Simulation summary

crystal & system & functional & remark & result \\
\hline
low-density non-crystalline InGaZnO$_{4}$ (mass density 5.53 g/cm³) & O atom (bonded to 2 In, 1 Ga and 1 Zn; 3.94 Å from the defect) at an O vacancy holding one H (charge -1; as H on metal; the missing O was bonded to 2 In and 1 Zn; nearest metals In at 2.0 Å, In at 2.1 Å, Zn at 2.7 Å, Zn at 3.5 Å and In at 3.6 Å) & r²SCAN & such values missed their lab check; a learned potential made the glass; it may ionize in a larger cell; metals trap two of the electrons, and in HSE06 such forms are almost never as stable as charge +1; the sign means little, as η is near 1 & quadrupole coupling C_Q of ¹⁷O 2.69 MHz; field-gradient asymmetry η 0.91 \\
amorphous SiO2 with 4.1 OH per nm² & Al atom (in C2H6Al; bonded to 2 C, and to 2 O of the surface) of reacted AlMe3 (split into C2H6Al (on O) and CH3 (on Si)), coverage 0.69 per nm² & r2SCAN on r2SCAN+rVV10 geometries & one small patch, and a learned potential made the glass; the surface is metastable, as it has a lower form; other products may be lower & Bader charge of Al (ground state) 2.36 e; Bader charge of Al (with the core hole, counting its charge) 2.56 e; adsorbate's gain of Bader electrons with the core hole (which overstates the charge transfer) 0.22 \\